Calculated properties

DFT (r2SCAN) gives a (10-10) slab of EuZnSi (P63/mmc, #194) (terminated by a half layer of Eu over ZnSi) a surface energy of 1.4 J/m².
DFT (r2SCAN) gives a (100) slab of half-Heusler GdPtSb (terminated by a half layer of Pt over GdSb) a surface energy of 1.1 J/m².
DFT (r2SCAN) predicts that the (001) surface of Pt2CuZn (I4/mmm) (ending in half a plane of CuZn over 2 Pt) has a surface energy of 1.9 J/m².
r2SCAN+rVV10 predicts that a (001) slab of C24H22Na2O12P4 (P-1, #2) (terminated by Na over O) has a surface energy of 0.5 J/m².
r2SCAN+rVV10 predicts that a (001) slab of BiS2 (C2/m, #12) (terminated by S over S and Bi) has a surface energy of 0.2 J/m².
DFT (r2SCAN) gives the (110) surface of CaZrSiO5 (C2/c) (ending in O over CaSiO, O and O) a surface energy of 1.4 J/m².
DFT (r2SCAN) gives a (100) slab of Cu2Nb8O21 (C2/m, #12) (terminated by Nb over 2 O) a surface energy of 1.3 J/m².
DFT (r2SCAN) gives a (101) slab of HfCo2Si2 (I4/mmm, #139) (terminated by a half layer of Hf over Co) a surface energy of 2.8 J/m².